Crystal & Case & Method & Remark & Result \\
\hline
perovskite-type SrTiO$_3$ in which barium replaces 2 of the strontium atoms in 8 formula units & one quasi-random cell, stress-free, space group Cm, pseudocubic axes a ≤ b ≤ c, single domain at 0 K and fixed strain & PBEsol & the same calculation in r2SCAN+rVV10 missed its lab check; the cell is polar, so this may be a frozen ferroelectric's response; omits the quantum motion that keeps real SrTiO3 non-polar & Tr(ε$_{static}$)/3 237; static dielectric tensor component ε$_{aa}$ 424; ε$_b$(0) 143; c-axis static dielectric constant 143 \\
rutile TiO2 with 1 Sn for Ti in 8 formula units & (101) film clamped to the lattice of MoO2, space group P1, the ideal rutile cell's axes, single domain at 0 K and fixed strain & PBEsol & the same calculation in r2SCAN+rVV10 missed its lab check; for one orientation of the dopants; the cell is polar, so this may be a frozen ferroelectric's response; undoped rutile TiO2 comes out much too soft & Tr(ε$_{static}$)/3 97.6; static dielectric constant ε$_s$ normal to the film plane 126; static dielectric tensor component ε$_{aa}$ 74.3; ε$_b$(0) 81.7; c-axis static dielectric constant 137 \\
monoclinic (P21/c) HfO2 with Ga on 9.38% of the cation sites and P on 9.38% of the cation sites & stress-free, one quasi-random Hf26Ga3P3O64 cell & r2SCAN & - & average low-frequency dielectric constant at constant strain 17.5; minimum principal value of the static relative permittivity tensor at fixed strain 14.9; intermediate principal clamped static permittivity ε^S 16.6; highest principal component of the static clamped-strain permittivity 21.0 \\
ZrO$_2$ (polar orthorhombic, No. 29) doped with Ga and Nb on 3.12% and 3.12% of the cation sites respectively & fully relaxed, single Zr$_{30}$GaNbO$_{64}$ SQS & HSE06 & - & average low-frequency dielectric constant at constant strain 25.9; κ along the long axis a (static, fixed strain) 21.1; constant-strain static dielectric constant, b-axis component 28.1; polar-axis (c) static dielectric constant, strain-clamped 28.5 \\
polar o-Hf$_{0.5}$Zr$_{0.5}$O$_2$ with 6.25% of the cations replaced by Ge & (001)-oriented film at 0% biaxial strain, single Hf$_{15}$Zr$_{15}$Ge$_2$O$_{64}$ special quasirandom structure & r²SCAN+rVV10 & not checked against measurements & average low-frequency dielectric constant at constant strain 24.2; clamped out-of-plane dielectric constant of the film (static) 26.7; tr(ε$_∞$)/3 4.85; κ along the long axis a (static, fixed strain) 19.4; constant-strain static dielectric constant, b-axis component 26.6; polar-axis (c) static dielectric constant, strain-clamped 26.7 \\
tetragonal (P42/nmc) ZrO2 with Al on 3.12% of the cation sites, Ga on 3.12% of the cation sites and compensating vacancies on 1.56% of the O sites & stress-free, one quasi-random Zr30AlGaO63 cell & r²SCAN+rVV10 & this method missed its lab check & average low-frequency dielectric constant at constant strain 41.6; minimum principal value of the static relative permittivity tensor at fixed strain 19.2; intermediate principal clamped static permittivity ε^S 47.2; highest principal component of the static clamped-strain permittivity 58.4 \\
(Sb, N) co-doped rutile TiO$_2$ with 2 Sb replacing Ti and 2 N replacing O in 8 formula units & minimum-energy arrangement among those tried, cell and ions relaxed to zero stress, Imm2, a ≤ b along the undistorted rutile axes, single-domain state, fixed cell, 0 K & r²SCAN+rVV10 with PBEsol's Born charges and ε∞ & this method missed its lab check; a very soft mode makes the permittivity uncertain along one axis; functionals disagree on whether it's polar; the cell is polar, so this may be a frozen ferroelectric's response; undoped rutile TiO2 comes out much too soft & Tr(ε$_{static}$)/3 439; static dielectric tensor component ε$_{aa}$ 630; ε$_b$(0) 630; c-axis static dielectric constant 56.1 \\
rutile phase of TiO$_2$ & single-domain (001) film, 50% of the misfit to WO$_2$ accommodated elastically, I-4 structure, referred to ideal rutile axes a ≤ b, 0 K, constant-strain conditions & PBEsol & the same calculation in r2SCAN+rVV10 missed its lab check; undoped rutile TiO2 comes out much too soft & Tr(ε$_{static}$)/3 126; static dielectric constant ε$_s$ normal to the film plane 193; static dielectric tensor component ε$_{aa}$ 92.4; ε$_b$(0) 92.4; c-axis static dielectric constant 193 \\
ZrO$_2$:Mg (6.25 cat%) in the monoclinic P21/c phase with compensating V_O on 3.12% of sites & fully relaxed, single Zr$_{30}$Mg$_2$O$_{62}$ SQS & LDA & - & average low-frequency dielectric constant at constant strain 18.5; minimum principal value of the static relative permittivity tensor at fixed strain 16.0; intermediate principal clamped static permittivity ε^S 19.2; highest principal component of the static clamped-strain permittivity 20.3 \\
Pca2_1 ZrO$_2$:(Y,Ce) with 12.5% Y and 6.25% Ce on the cation sublattice and 3.12% charge-compensating V_O on the O sublattice & fully relaxed, single Zr$_{26}$Y$_4$Ce$_2$O$_{62}$ SQS & r2SCAN & the polar phase is strongly distorted & average low-frequency dielectric constant at constant strain 29.1; κ along the long axis a (static, fixed strain) 23.4; constant-strain static dielectric constant, b-axis component 28.5; polar-axis (c) static dielectric constant, strain-clamped 35.3 \\
Ca-doped polar orthorhombic ZrO$_2$ (Pca2₁) with Ca on 3.12% of cation sites and charge-compensating vacancies on 1.56% of O sites & (001)-oriented film at +3% biaxial strain, single Zr$_{31}$CaO$_{63}$ special quasirandom structure & PBEsol & not checked against measurements & average low-frequency dielectric constant at constant strain 31.0; clamped out-of-plane dielectric constant of the film (static) 32.7; tr(ε$_∞$)/3 5.41; κ along the long axis a (static, fixed strain) 24.1; constant-strain static dielectric constant, b-axis component 36.4; polar-axis (c) static dielectric constant, strain-clamped 32.7 \\
rutile-type TiO$_2$–GeO$_2$ superlattice with (001) interfaces & 7 cation layers alternating with 1, unstressed C2/m phase, parent rutile axes with a ≤ b, single-domain state at 0 K, strain held fixed & r²SCAN+rVV10 with PBEsol's Born charges and ε∞ & this method missed its lab check; undoped rutile TiO2 comes out much too soft & Tr(ε$_{static}$)/3 165; out-of-plane static dielectric constant 165; static dielectric tensor component ε$_{aa}$ 165; ε$_b$(0) 165; c-axis static dielectric constant 165 \\
La-doped polar orthorhombic Hf$_{0.5}$Zr$_{0.5}$O$_2$ (Pca2₁) with La on 6.25% of cation sites and charge-compensating vacancies on 1.56% of O sites & (111)-oriented film at +1% biaxial strain, single Hf$_{15}$Zr$_{15}$La$_2$O$_{63}$ special quasirandom structure & r²SCAN+rVV10 & not checked against measurements & average low-frequency dielectric constant at constant strain 25.2; clamped out-of-plane dielectric constant of the film (static) 24.5; tr(ε$_∞$)/3 4.85; κ along the long axis a (static, fixed strain) 21.7; constant-strain static dielectric constant, b-axis component 26.1; polar-axis (c) static dielectric constant, strain-clamped 27.9 \\
monoclinic (P21/c) HfO2 with In on 6.25% of the cation sites and compensating vacancies on 1.56% of the O sites & clamped to the polar phase's (111) plane at +2% biaxial strain, in its own lowest orientation, one quasi-random Hf30In2O63 cell & PBEsol & not checked against measurements & average low-frequency dielectric constant at constant strain 19.0; static ε^S$_{33}$ in the film frame, long axis at ~55° and twofold axis at ~55° to the film normal, normal within the obtuse monoclinic angle 19.6; tr(ε$_∞$)/3 5.08; minimum principal value of the static relative permittivity tensor at fixed strain 15.9; intermediate principal clamped static permittivity ε^S 20.1; highest principal component of the static clamped-strain permittivity 21.0 \\
gadolinium–titanium co-doped tetragonal HfO$_2$ (P42/nmc), on 6.25% and 3.12% of cation sites respectively, with 1.56% of O sites vacant as compensation & fully relaxed, single Hf$_{29}$Gd$_2$TiO$_{63}$ SQS & r2SCAN & the same calculation in r2SCAN+rVV10 missed its lab check; the tetragonal cell is distorted, and is tetragonal only on average & average low-frequency dielectric constant at constant strain 44.4; minimum principal value of the static relative permittivity tensor at fixed strain 20.4; intermediate principal clamped static permittivity ε^S 50.9; highest principal component of the static clamped-strain permittivity 61.8 \\
HfO$_2$:Mn (6.25 cat%) in the monoclinic P21/c phase with compensating V_O on 3.12% of sites & fully relaxed, single Hf$_{30}$Mn$_2$O$_{62}$ SQS & PBEsol & - & average low-frequency dielectric constant at constant strain 17.9; minimum principal value of the static relative permittivity tensor at fixed strain 15.5; intermediate principal clamped static permittivity ε^S 18.6; highest principal component of the static clamped-strain permittivity 19.6 \\
monoclinic P21/c phase of HfO$_2$ with 1.56% uncompensated vacancies on the O sublattice & lattice-matched to the (111) plane of the polar phase at -2% biaxial strain, in its own lowest-energy orientation, Hf$_{32}$O$_{63}$ supercell & r²SCAN+rVV10 & not checked against measurements; the monoclinic phase is strongly distorted & average low-frequency dielectric constant at constant strain 19.9; out-of-plane static dielectric constant at constant strain, long axis about 55° and twofold axis about 55° off the film normal, the normal lying in its acute angle 19.0; tr(ε$_∞$)/3 4.71; minimum principal value of the static relative permittivity tensor at fixed strain 14.6; intermediate principal clamped static permittivity ε^S 19.4; highest principal component of the static clamped-strain permittivity 25.7 \\
tetragonal polymorph of Hf$_{0.5}$Zr$_{0.5}$O$_2$ (P42/nmc) with silicon replacing 6.25% of the host cations & in-plane lattice fixed to the polar phase's (001) plane at -2% biaxial strain, most stable orientation of this phase, one Hf$_{15}$Zr$_{15}$Si$_2$O$_{64}$ special quasirandom structure & r²SCAN+rVV10 & this method missed its lab check; the tetragonal cell is distorted, and is tetragonal only on average & average low-frequency dielectric constant at constant strain 25.1; out-of-plane static dielectric constant at fixed strain, with the fourfold axis along the film normal 20.0; minimum principal value of the static relative permittivity tensor at fixed strain 19.8; intermediate principal clamped static permittivity ε^S 26.1; highest principal component of the static clamped-strain permittivity 29.5 \\
Zn-doped, O-deficient tetragonal Hf$_{0.5}$Zr$_{0.5}$O$_2$ (P42/nmc) with Zn on 3.12% of cation sites and compensating vacancies on 1.56% of O sites & in-plane lattice fixed to the polar phase's (001) plane at +2% biaxial strain, most stable orientation of this phase, one Zr$_{16}$Hf$_{15}$ZnO$_{63}$ special quasirandom structure & r²SCAN+rVV10 & this method missed its lab check; the tetragonal cell is distorted, and is tetragonal only on average; linear only in small fields; functionals disagree widely & average low-frequency dielectric constant at constant strain 81.7; out-of-plane static permittivity at fixed strain, fourfold axis in plane 63.6; minimum principal value of the static relative permittivity tensor at fixed strain 18.9; intermediate principal clamped static permittivity ε^S 59.6; highest principal component of the static clamped-strain permittivity 166.7 \\
tetragonal (P42/nmc) ZrO2 with Al on 6.25% of the cation sites and Ta on 6.25% of the cation sites & clamped to the polar phase's (001) plane at -2% biaxial strain, in its own lowest orientation, one quasi-random Zr28Al2Ta2O64 cell & LDA & the same calculation in r2SCAN+rVV10 missed its lab check & average low-frequency dielectric constant at constant strain 37.3; out-of-plane static permittivity at fixed strain, fourfold axis in plane 48.6; minimum principal value of the static relative permittivity tensor at fixed strain 20.3; intermediate principal clamped static permittivity ε^S 42.2; highest principal component of the static clamped-strain permittivity 49.3 \\
HfO$_2$, tetragonal, S.G. P42/nmc, cation sites 6.25% Al and 6.25% Nb & fully relaxed, single Hf$_{28}$Al$_2$Nb$_2$O$_{64}$ SQS & PBEsol & the same calculation in r2SCAN+rVV10 missed its lab check; the tetragonal cell is distorted, and is tetragonal only on average; the cell is held, and may deform if free & average low-frequency dielectric constant at constant strain 24.9; minimum principal value of the static relative permittivity tensor at fixed strain 17.2; intermediate principal clamped static permittivity ε^S 27.2; highest principal component of the static clamped-strain permittivity 30.2 \\
tetragonal (P42/nmc) HfO2 with Y on 12.5% of the cation sites and compensating vacancies on 3.12% of the O sites, with the dopants filling adjacent cation planes in turn, normal to the polar phase's c axis & stress-free, Hf28Y4O62 cell & HSE06 & the same calculation in r2SCAN+rVV10 missed its lab check; the tetragonal cell is distorted, and is tetragonal only on average & average low-frequency dielectric constant at constant strain 27.7; minimum principal value of the static relative permittivity tensor at fixed strain 22.9; intermediate principal clamped static permittivity ε^S 29.8; highest principal component of the static clamped-strain permittivity 30.3 \\
Ga-doped polar orthorhombic ZrO$_2$ (Pca2₁) with Ga on 6.25% of cation sites and charge-compensating vacancies on 1.56% of O sites & (111)-oriented film at +1% biaxial strain, single Zr$_{30}$Ga$_2$O$_{63}$ special quasirandom structure & r²SCAN+rVV10 & not checked against measurements & average low-frequency dielectric constant at constant strain 28.2; clamped out-of-plane dielectric constant of the film (static) 29.7; tr(ε$_∞$)/3 4.98; κ along the long axis a (static, fixed strain) 21.4; constant-strain static dielectric constant, b-axis component 28.7; polar-axis (c) static dielectric constant, strain-clamped 34.5 \\
P21/c-phase ZrO$_2$ doped with yttrium (6.25% of cations), with oxygen vacancies on 1.56% of oxygen sites for charge compensation and on another 1.56% without compensation & fully relaxed, single Zr$_{30}$Y$_2$O$_{62}$ SQS & r²SCAN+rVV10 & not checked against measurements & average low-frequency dielectric constant at constant strain 19.4; tr(ε$_∞$)/3 4.99; minimum principal value of the static relative permittivity tensor at fixed strain 16.4; intermediate principal clamped static permittivity ε^S 20.0; highest principal component of the static clamped-strain permittivity 21.8 \\